DFT results

[HISS] W2S3Te, vanadium incorporated on the W sublattice (next to 5 S and 1 Te) in a sheet, 1-in-12 replacement (remark: doubtful): electron affinity (EA) = 5.56 eV
[mBEEF] Sr3AsSb [Pmmn], (1 0 0) facet, 4.7 Å slab: electron affinity (EA) = 2.56 eV